Sb₃AlAs₄ (space group No. 156) by AM05 -> volume 33 Å^3/atom